First-principles data

r²SCAN on a learned potential's paths gives Ca migration by the vacancy mechanism in Ca4IrO6 (R-3c) (path: the easiest) a migration barrier of 1.47 eV.